Calculated properties

Task: estimate the r2SCAN+rVV10 with HSE06 band edges result for tetragonal NbAs(001) on top of tetragonal Ag$_2$ZnSnS$_4$(001) (remark: this method failed a lab check: a barrier's change between two metals on one substrate).
Answer: electron barrier -0.0647 eV and hole barrier 1.39 eV